{"compound": "hydroxylated α-cristobalite SiO₂(101) (single silanols, 4.9 OH/nm²)", "system": "N atom (in C4H11NSi; bonded to 2 C and Si; accepting an H bond from O) of the adsorbed product of the step O-SiH2(NEt2)* + H → O-SiH(NEt2)* + H2 (earlier: SiH2(NEt2)2 binds at O-H and loses NEt2 as HNEt2), coverage 0.61 × 10¹⁴ cm⁻²", "method": "r2SCAN ΔSCF on r2SCAN+rVV10 geometries", "remark": "not checked against measurements; the product may have lower forms", "core-level N 1s binding-energy shift (relative to N bonded to 2 C and Si in gaseous SiH2(NEt2)2) [eV]": 0.81, "initial-state part of the N 1s shift (relative to N bonded to 2 C and Si in gaseous SiH2(NEt2)2) [eV]": 1.60, "final-state (screening) part of the N 1s shift (relative to N bonded to 2 C and Si in gaseous SiH2(NEt2)2) [eV]": -0.79}
{"compound": "β-Si₃N₄", "system": "Se_N center, charge -3, on the N site with 3 Si at 1.73 to 1.74 Å, atom: N with 3 Si at 1.69 to 2.00 Å, 2.9 Å from the defect", "method": "r2SCAN ΔSCF", "remark": "such values missed their lab check", "ΔEB(N 1s) relative to the same site in the perfect lattice [eV]": -2.57, "N 1s core-level shift with respect to the site-averaged pristine bulk value [eV]": -2.47, "initial-state contribution to the N 1s core-level shift relative to the same site in the perfect crystal [eV]": -2.19, "final-state relaxation contribution to the N 1s BE shift from the perfect-lattice value at the same site [eV]": -0.38}